Calculated properties

r2SCAN+rVV10 run on bare monoclinic HfO2(-111), reaction SiMe3Cl → SiMe3* + Cl* (dissociative adsorption), 1.31 nm² cell finished: transition-state interatomic distance of the Si–O bond made in the reaction = 2.21 Å, transition-state interatomic distance of the Cl–Hf bond made in the reaction = 2.78 Å, R(Si-Cl) in the transition-state geometry, bond broken = 2.25 Å, lower bound on the magnitude of the imaginary frequency at the transition state = 107 1/cm
r2SCAN+rVV10 run on H-covered Si(110) with one adatom bound to each topmost Si, etch step (*Si)(*SiH)2Si(OH) + H2O(g) + NH3(g) → (*Si)(*SiH)Si(OH)2 + *SiH2 + NH3(g) (H2O breaking the Si-Si chain bond, with NH3 as the proton's relay), simulation box with 1.25 nm² in-plane area finished: Si-O distance at the transition state (a bond that the reaction forms) = 1.74 Å, N-H distance at the transition state (a bond that the reaction forms) = 1.01 Å, Si-H distance at the transition state (a bond that the reaction forms) = 1.67 Å, oxygen–hydrogen separation in the transition state for the bond that breaks = 2.06 Å, nitrogen–hydrogen separation in the transition state for the bond that breaks = 1.66 Å, TS bond distance of the Si–Si bond cleaved in the reaction = 2.68 Å